Calculated properties

r2SCAN+rVV10//rev-vdW-DF2 gives SiHCl_ads → SiCl_ads + H_ads on silicon-terminated tetragonal WSi₂(112) (remark: not checked against measurements) a reaction energy for separately adsorbed reactants and products of -0.20 eV.
rev-vdW-DF2 predicts that the reaction Rh(cyclo[CCHCHCHCH])* → Rh* + cyclo[CCHCHCHCH]* on Si-terminated MnP-type RhSi(011) (axes b < a < c) (remark: this method puts whole depositions too far uphill) has a reaction energy for separately adsorbed reactants and products of 1.17 eV.
r2SCAN+rVV10 gives the reaction [C2H3O2]* + Hf(NMe2)4 → NMe2* + [C2H3O2]Hf(NMe2)3* (Hf(NMe2)4 = tetrakis(dimethylamido)hafnium) at a full inhibitor layer of acetic acid (bound by AcOH + OH* → C2H3O2* + H2O; 4.1 per nm²), less one molecule per cell, on non-crystalline TiO₂ with 4.1 surface OH groups per square nanometer (1.46 nm² of surface per supercell) (remark: not checked against measurements; one patch of a glass that a learned potential made; other bonds change too) an E(adsorbed products) − E(separated reactants) of -1.45 eV.
HSE06-D3(BJ)//r2SCAN+rVV10 gives the etch step (*O)3Si(CH3) + HF(g) + HF(g) → (*O)3SiF + CH4(g) + HF(g) (HF replacing CH3, with a second HF as the proton's relay) on amorphous SiO₂ with a surface Si-CH₃ density of 4.1 nm⁻² (at the silicon atom originally bound to oxygen at 1.62, 1.64 and 1.67 Å and to carbon at 1.85 Å, with the 1.85 Å bond being cleaved, 1.45 nm² slab model) (remark: not checked against measurements; may include the release of crowding strain; one patch of a glass that a learned potential made; one site of one small amorphous model) an E_rxn (non-interacting products minus non-interacting reactants) of -1.55 eV, an energy of reaction from infinitely separated reactants to surface-bound products prior to desorption of -1.96 eV and a ΔE for desorbing both volatile reaction products of 0.41 eV.
RPBE//rev-vdW-DF2 predicts that the reaction Me-amd* → CH3CNCH3* + CH3N* on Al-terminated RuAl(100) (Me-amd: N,N'-dimethylacetamidinate) (remark: not checked against measurements) has a reaction energy for separately adsorbed reactants and products of 0.81 eV.
r2SCAN+rVV10 gives the etch step (*C)3SiF + H(g) → Si-H-C, with the radical bridging the two atoms whose bond has parted (H• breaking the Si-C back bond, from the C side) on 4H-SiC(0001):F (1 F per top Si) (simulation box with 0.98 nm² in-plane area) (remark: not checked against measurements; on the hexagonally stacked one of this polytype's two terraces) a reaction energy from separated reactants to product of 0.90 eV.
rev-vdW-DF2 predicts that the reaction Rh(MeCp)(chd)* + O* → Rh(cyclo[C(CH2)CHCHCHCH])(chd)* + OH* on Rh(211) (chd: 1,3-cyclohexadiene) (remark: this method puts whole depositions too far uphill; a bond is so stretched that an adsorbate may be little more than its pieces) has a reaction energy for separately adsorbed reactants and products of -1.72 eV.
rev-vdW-DF2 gives the reaction MoCp(CO)(NO)* → MoCp(CO)* + NO* on Mo(110) (remark: this method puts whole depositions too far uphill; close to its periodic image, so may depend on the cell's size) a reaction energy for separately adsorbed reactants and products of 0.44 eV.
RPBE//rev-vdW-DF2 predicts that SiHCl₂(ads) → SiCl₂(ads) + H(ads) on CoSi(100) with mixed Co/Si termination (remark: not checked against measurements) has a reaction energy for separately adsorbed reactants and products of 0.26 eV.
r2SCAN+rVV10//rev-vdW-DF2 predicts that the reaction CHNH2* → CHNH* + H* on Si-terminated PtSi(011) (axes b < a < c) (remark: not checked against measurements) has a reaction energy for separately adsorbed reactants and products of -0.34 eV.
RPBE//rev-vdW-DF2 predicts that SiF₄* → SiF₃* + F* on Ru(0001) (remark: not checked against measurements) has a reaction energy for separately adsorbed reactants and products of 0.51 eV.
r2SCAN+rVV10//rev-vdW-DF2 gives the reaction chain-C6* → 2 CCC* on Al/Ni-terminated NiAl(110) (chain-C6: a chain of bare carbon atoms) (remark: not checked against measurements) a reaction energy for separately adsorbed reactants and products of 0.42 eV.
RPBE//rev-vdW-DF2 predicts that the reaction (Cp)* → cyclo[CCHCHCHCH]* + H* on Co(0001) (remark: not checked against measurements) has a reaction energy for separately adsorbed reactants and products of 0.69 eV.
r2SCAN+rVV10//rev-vdW-DF2 gives the RhCl(CO)₂ + AlCl₂ → Rh(CO)₂ + AlCl₃ reaction with all species adsorbed on Al/Rh-terminated RhAl(110) (remark: this method puts whole depositions too far uphill) a reaction energy for separately adsorbed reactants and products of -0.60 eV.
optB88-vdW//rev-vdW-DF2 gives the reaction Ti(CH3NCH2)* → Ti* + CH3NCH2* on Si-terminated TiSi(210) (axes b < c < a) (remark: this method puts whole depositions too far uphill) a reaction energy for separately adsorbed reactants and products of 0.83 eV.
rev-vdW-DF2 gives the reaction C2* → 2 C* on Si-terminated CoSi2(111) (remark: not checked against measurements; the surface itself rearranges) a reaction energy for separately adsorbed reactants and products of 1.54 eV.